Calculated properties

WC run on Cd3Hg2SeTe4 (I-4m2), (100) surface, 7.0 Å film finished: E_vac − E_VBM = 5.1 eV
LDA run on TiSiC2 (P3m1, no. 156), P_C defect (next to 1 Si and 3 Ti), under -1.5% of biaxial strain in the (0001) plane (on the ordered crystal's own axes), 1 in 16 (remark: doubtful) finished: total magnetic moment per cell = 0.349 μB, highest spin magnetic moment among all atomic sites = 0.061 μB
GGA-PBE run on In2PAs (P-4m2) finished: calculated ε(lowest unoccupied) − ε(highest occupied) = 0.145 eV
rigid-ion Morse (force field) run on BaSrZr2O6(100) surface (I-42m, no. 121), 8.8 Å film finished: surface energy σ = 2.0 J m-2
r²SCAN run on Hf2TaC3 (Immm, no. 71) finished: ΔEf = -1.1 eV per atom
GGA-PBEsol run on In3GaAs4 (Pm, no. 6) finished: atomic volume = 27 A^3/atom
GGA-PBEsol run on Co2GeSi (P21), (001) surface, 8.9 Å film (remark: doubtful: it includes the strain energy of another functional's geometry) finished: surface energy σ = 2.2 J m-2
HSE06 run on In2TeSe (P6_3mc, no. 186) finished: calculated max. energy gap near EF = 0.913 eV, calculated ε(lowest unoccupied) − ε(highest occupied) = 0.913 eV
LDA run on 2H-LaBr2 (P63/mmc), sheet, 4 layers finished: work function Φ = 4.3 eV
PET-OMat-S+D3(BJ) (machine-learned potential) run on Al2SbAs (P-4m2, no. 115) finished: atomic volume = 26 A^3/atom
LDA run on CdHgSSe(11-20) surface (R3m, no. 160), 6.3 Å film finished: surface energy σ = 0.4 J m-2
GGA-PBEsol run on InAlTe3 (R-3) finished: ΔEf = -0.3 eV per atom